Calculations on ScNbMn$_2$ (P4/mmm, no. 123) with r2SCAN yield a net spin moment of 1.16 Bohr magnetons per atom.

Calculations on Al$_2$Si$_2$S$_5$O (Cm, no. 8) with SevenNet-0 (machine-learned potential) yield a G$_{VRH}$ of 29.54 GPa, a VRH Young's modulus of 76.06 GPa, an ω$_{max}$(Γ) of the simulation cell of 575.7 cm⁻¹, a ΔE$_{mix}$ vs. P$\bar{3}$1m AlSiO$_3$ and P$\bar{3}$1m AlSiS$_3$ of 58.54 meV atom⁻¹, a Poisson's ratio ν$_H$ in the Hill approximation of 0.287 and a v$_L$ (polycrystal) of 6.184 km s⁻¹.